Calculated properties

1. aluminum vacancy at the aluminum-terminated (001) face of Al₃Ti in the D022 structure, without reconstruction, thermodynamically most stable termination: RPBE (remark: the same calculation in r2SCAN missed its lab check on pure metals' adatoms) migration barrier 0.24 eV, activation energy for diffusion (formation + migration), stoichiometric crystal at 300 °C 0.88 eV
2. clean Ru(0001), reaction Ru(EtCp)2 → C14H17Ru* + H* (by C-H scission; Ru(EtCp)2 = bis(ethylcyclopentadienyl)ruthenium) at a full inhibitor layer of butylphosphonic acid (bound by BuPO3H2 → PC4H10O3* + ½ H2; 5.7 per nm²), less one molecule per cell,, 1.57 nm² surface unit cell, gas-phase pressure of 10 Pa: transition-state theory on optB88-vdW//r2SCAN+rVV10 (remark: not checked against measurements; the reference layer relaxed to a lower form; with estimated vibrations) Arrhenius activation energy of the reaction from the adsorbed state at 250 °C 1.89 eV, log10(k/s⁻¹) from the adsorbed state at 250 °C -5.3, log10 of the rate constant of the reverse reaction in s⁻¹ at 250 °C 13.0, log10 of the reactive sticking coefficient at 250 °C -15.8
3. a 3-layer stack of H-MoTe2 in AbA BcB CbC stacking, sites lettered from the bottom, anions in capitals: rev-vdW-DF2 (remark: not checked against measurements) theoretical bandgap energy 0.87 eV
4. one Ru atom on free-standing graphene with a divacancy whose 4 rim atoms each carry one H: rev-vdW-DF2 on r2SCAN+rVV10 geometries (remark: not checked against measurements; leaving the opening costs more; a lower state that displaces an atom of the sheet isn't counted) through-sheet diffusion barrier from the deepest site 1.31 eV
5. orthorhombic Pca2_1 ZrO₂ doped with Si on 6.25% of the cation sites, with uncompensated vacancies on 1.56% of the O sites, relaxed lattice parameters and positions (zero stress), one Zr₃₀Si₂O₆₃ SQS, no configurational averaging: PBEsol (remark: not checked against measurements) lattice parameter a 5.269 Å, cell length b 5.034 Å, unit-cell dimension along the c axis 5.036 Å
6. Os [#194], suspended (0001)-oriented film, 1.73 nm in thickness,, 8-atomic-layer-thick film: PBEsol on rescaled r2SCAN geometries (remark: not checked against measurements) E − E_bulk per atom at 0 K 0.342 eV/atom, excess energy normalized by the nominal surface area at 0 K 3.39 J/m^2
7. clean (100) surface of TiN, reaction [C2H3O2]* + Ru(dmbd)(CO)3 → [C2H3O2]Ru(dmbd)(CO)2* + CO (Ru(dmbd)(CO)3 = tricarbonyl(2,3-dimethylbutadiene)ruthenium) at a full inhibitor layer of acetic acid (bound by AcOH → C2H3O2* + ½ H2; 5.6 per nm²), less one molecule per cell,, slab cell with a surface area of 1.78 nm²: rev-vdW-DF2//r2SCAN+rVV10 (remark: not checked against measurements; a spectator ligand has slipped on or left its metal) energy of the adsorbed products relative to the separated reactants 1.89 eV
8. gaseous Sn(NHMe)(NEtMe), name: (ethylmethylamido)(methylamido)tin: ωB97M-V without VV10//ωB97X-D3(BJ) (remark: not checked against measurements) orientationally averaged static electronic polarizability 17.1 Å3
9. GaN, Ti interstitial defect, ground-state structure at each charge state q: HSE06 (remark: not checked against measurements) formation energy change ΔE_form at the VBM for defect charge +3 and a -1.5% hydrostatic change in cell volume 303 meV, formation energy change ΔE_form at the VBM for defect charge +3 and a +1.5% hydrostatic change in cell volume -294 meV, change in defect formation energy at -2% biaxial strain in the (001) plane for charge state +3, with the Fermi level at the VBM 853 meV, change in defect formation energy at +2% biaxial strain in the (001) plane for charge state +3, with the Fermi level at the VBM -396 meV, formation enthalpy change of the defect in charge state +3 with uniaxial loading along [100] to -1% strain, preferred orientation, Fermi energy at the valence-band edge 253 meV, formation enthalpy change of the defect in charge state +3 with uniaxial loading along [100] to +1% strain, preferred orientation, Fermi energy at the valence-band edge -34 meV
10. pristine (101) facet of anatase TiO₂, surface Ti atom (bonded to 5 O, and to Cl of the adsorbate; 0.5 Å below the adsorbate-free surface's top heavy atom; one of 3 alike) beside the adsorbed product of the step HfCl3* → HfCl2* + Cl* (earlier: HfCl4 dissociates at its bond to Cl), surface concentration Γ = 0.86 nm⁻²: PBEsol ΔSCF on r2SCAN+rVV10 geometries (remark: its lab check passed, but had no case like this; the product may have lower forms; less sure for a transition metal in a compound) Ti 2p3/2 core-level shift with respect to the substrate line -0.24 eV
11. clean Rh(111), C atom (in C2H6N; bonded to 3 H and N; one of 2 alike) of reacted Sn(NMe2)4 (split into C6H18N3Sn (on Rh) and C2H6N (on Rh)), surface concentration Γ = 1.01 nm⁻²: r2SCAN+rVV10 (remark: other products may be lower) C-H bond distance 1.10 Å, C-N bond distance 1.46 Å, height relative to the topmost heavy atom of the surface before adsorption 2.7 Å
12. NH₂O⁻-induced splitting of the Si–N bond of the water-solvated silicon nitride cluster Si(NH₂)₃-N(SiH₃)₂, extra explicit waters: 3, etchant: 1 M, mechanism: associative: LC-ωPBE-D3(BJ)/SMD//B3LYP-D4 (remark: this method missed its lab check; ωB97M-V's Si-N barriers are far below those from measured etch rates) Gibbs free energy of activation ΔG‡ at 25 °C for the greatest climb from the reactants or any previously reached minimum 97.0 kJ/mol, log10(k_Eyring/s⁻¹) per bond at 25 °C with 1 mol/L etchant -4.2
13. InGaZnO₄ in the amorphous state, O atom (neighbours Ga at 1.95 Å (which has 5 O), Zn at 2.06 Å (4 O), In at 2.12 Å (5 O), In at 2.29 Å (5 O); 1.58 Å from the defect) at an O vacancy (charge +2; the missing O was bonded to 1 In, 1 Ga and 2 Zn; nearest metals Ga at 2.0 Å, Zn at 2.1 Å, Zn at 2.2 Å, In at 2.4 Å and Ga at 3.5 Å), 1 eV broadening, energies calibrated against the measured ZnO peak: LAK with a full core hole on r2SCAN geometries (remark: such values missed their lab check; a learned potential made the glass) O K-edge XAS peak position (5th of 5 peaks) 545.0 eV
14. α-cristobalite SiO₂(101) slab with 4.9 Si-bound CH₃ per nm² of surface, C atom (in C5H8O2; bonded to H and 2 C) of reacted acetylacetone (enol) (turned into C6H11O2 (with CH3 from the slab, on Si)), surface concentration Γ = 0.61 nm⁻²: r2SCAN+rVV10 (remark: other products may be lower) C-H bond distance 1.08 Å, C-C bond length (min) 1.34 Å, longest C-C bond distance 1.50 Å, height relative to the topmost heavy atom of the surface before adsorption 1.0 Å
15. amorphous Al₂O₃ with 7.2 OH per 100 Å² of surface, reaction Mo(C6H6)2 → Mo(C6H6)* + C6H6 at a full inhibitor layer of acetylacetone (enol) (bound by Hacac + OH* → C5H7O2* + H2O; 3.6 per nm²), 1.11 nm² surface unit cell, gas-phase pressure of 10 Pa: transition-state theory on optB88-vdW//r2SCAN+rVV10 (remark: not checked against measurements; a higher saddle may lie on the way; from a constrained structure, not a true saddle; one patch of a glass that a learned potential made; the slab has a lower form; with estimated vibrations) log10(k/s⁻¹) from the adsorbed state at 250 °C -29.2
16. hydroxylated m-ZrO₂(1̄11) with 4.5 bridging OH/nm², bis(cyclopentadienyl)ruthenium adsorbed, slab cell with a surface area of 1.33 nm²: HSE06-D3(BJ)//r2SCAN+rVV10 (remark: not checked against measurements) adsorption energy of the intact molecule, negative when bound -1.07 eV